DFT results

Crystal; Space group; Method; Remark; ΔE_mix vs. R3m Mg4STe3 and R3m Hg4STe3 [meV atom⁻¹]
Mg2Hg2STe3; Pm; LDA; doubtful: it includes the strain energy of another functional's geometry; 6.566